Crystal, Symmetry, Case, Theory, Remark, Result
φ-AgIn2, I4/mcm, -, r2SCAN, -, density of states N(E) averaged over approximately E_F ± 0.4 eV 0.379 states/eV per atom
ZrTaSe₂Te₂, P3̄m1, "Nb incorporated on the Ta sublattice, 8.33% Nb doping", optB88-vdW, "doubtful: the cells may differ in a second way, such as a distortion that only some of them made, so their differences needn't come from the stated change", density of states N(E) averaged over approximately E_F ± 0.4 eV 0.393 states/eV per atom
Y₂Ir₅P₂, P4/mmm, "neutral P interstitial, 36-atom supercell", r2SCAN, -, density of states N(E) averaged over approximately E_F ± 0.4 eV 0.275 states/eV per atom
MgPt4Pd4, I4/mmm, "neutral Pt vacancy, 27-atom cell", PBEsol, -, density of states N(E) averaged over approximately E_F ± 0.4 eV 1.088 states/eV per atom
TiTa₂Nb₃Ru₆, I4mm, -, MS0, "doubtful: the average over energy may be far from the value at the Fermi level itself, and can even change the other way", density of states N(E) averaged over approximately E_F ± 0.4 eV 0.714 states/eV per atom
SnSbTe₃, P2₁/m, -, r2SCAN, -, density of states N(E) averaged over approximately E_F ± 0.4 eV 0.402 states/eV per atom
BaMgPt₂Zn, I4̄m2, "neutral Zn vacancy, 25-atom supercell", EV93, -, density of states N(E) averaged over approximately E_F ± 0.4 eV 0.346 states/eV per atom
φ-Mn₃Al₁₀, -, -, r2SCAN, -, density of states N(E) averaged over approximately E_F ± 0.4 eV 0.386 states/eV per atom; spin polarisation near the Fermi level -14.18 %; largest single-site spin moment (m_max) 2.086 Bohr magnetons
Hf₃FeCo₂, P3̄m1, "neutral Co vacancy (site 3 of 3), 36-atom supercell", r2SCAN, -, density of states N(E) averaged over approximately E_F ± 0.4 eV 0.475 states/eV per atom; spin polarisation near the Fermi level 41.11 %; net spin magnetisation per cell 10.71 Bohr magnetons; largest single-site spin moment (m_max) 1.296 Bohr magnetons
FeCoNi2, P4/mmm, "neutral Ni vacancy, 32-atom cell", r2SCAN, -, density of states N(E) averaged over approximately E_F ± 0.4 eV 0.600 states/eV per atom; spin polarisation near the Fermi level -53.73 %; net spin magnetisation per cell 47.81 Bohr magnetons; largest single-site spin moment (m_max) 3.074 Bohr magnetons
In₃Au₄Sb₃Bi₂, Cm, "neutral Au vacancy (next to 3 Bi and 5 Sb), 36-atom supercell", TM, -, density of states N(E) averaged over approximately E_F ± 0.4 eV 0.404 states/eV per atom
Sr₂NiCuSb₂, P6̄m2, "Al incorporated on the Ni sublattice, 1-in-4 replacement", vdW-DF2, doubtful, density of states N(E) averaged over approximately E_F ± 0.4 eV 0.350 states/eV per atom